Computed values

C₈H₆S₂ (#14), uniaxial strain ∥ [001]: -1.5%; r2SCAN+D3(BJ) (remark: doubtful); hole effective mass (harmonic mean over directions): 4.307 m₀
CaMgS₂ (#59); DFT (r2SCAN); hole effective mass (harmonic mean over directions): 0.654 m₀; Voigt–Reuss–Hill shear modulus: 18.19 GPa; modulus of elasticity (Hill average): 49.53 GPa; Poisson's ratio (Hill): 0.362; aggregate compressional wave velocity VP: 5.818 km s⁻¹
CdZn₆Se₇ (#160), biaxially strained by +1.5% in the (0001) plane, cell otherwise fixed; r2SCAN+D3(BJ); hole effective mass (harmonic mean over directions): 0.435 m₀; E_strain: 4.762 meV atom⁻¹; mean biaxial stress (tension positive): 2.133 GPa
Li₂HgGeS₃Se (#1), P1 site ordering, fraction of unlike pairs = 50%; DFT (r2SCAN) (remark: doubtful); hole effective mass (harmonic mean over directions): 0.591 m₀